| compound | case | theory | result |
|---|---|---|---|
| MoTe2 | sheet | PET-OMat-S (machine-learned potential) | mean in-plane Young's modulus of the sheet 73.27 N/m |
| CoBr2 | sheet | r2SCAN | mean in-plane Young's modulus of the sheet 36.75 N/m; largest spin moment on one atom 2.591 μB |